- elemental silicon-I, Ir interstitial, charge 0, spin 1/2, about Cs symmetry, nucleus: Si with 4 Si at 2.33 to 2.52 Å and 1 Ir at 2.44 Å, 3.96 Å from the atom with the most spin, mean of 2 alike: PBEsol on HSE06 geometries (remark: the isotropic part lacks core polarization) isotropic ²⁹Si hyperfine parameter A$_{iso}$ -1.04 MHz, axial spin-dipolar term b of the ²⁹Si A-tensor (A∥ = a$_{iso}$ + 2b) -2.47 MHz